Calculated properties

crystal & space group & theory & largest paramagnetic-state d-shell local moment at long times [Bohr magnetons] & highest instantaneous on-site magnetic moment of the d electrons [Bohr magnetons] & quasiparticle mass enhancement \\
\hline
Nb$_{6}$PdGa & Pm$\bar{3}$, No. 200 & PBEsol+DMFT & 0.200 & 1.748 & 1.160 \\
Pd$_{3}$Ni$_{2}$AgIn$_{2}$ & R3m, No. 160 & PBEsol+DMFT & 0.488 & 1.026 & 2.278 \\